{"formula": "orthorhombic Ag₂NiF₄", "sg": "Pbam", "xc": "r²SCAN+U", "elastic constant C11 [GPa]": 175, "elastic constant C12 [GPa]": 73.5, "elastic constant C13 [GPa]": 73.6, "elastic constant C22 [GPa]": 75.1, "elastic constant C23 [GPa]": 45.3, "elastic constant C33 [GPa]": 111}
{"formula": "hexagonal Mg₆CuGa₂", "sg": "P6̄2m", "xc": "r2SCAN", "elastic constant C11 [GPa]": 109, "elastic constant C12 [GPa]": 31.4, "elastic constant C13 [GPa]": 34.8, "elastic constant C33 [GPa]": 71.9, "elastic constant C44 [GPa]": 29.0}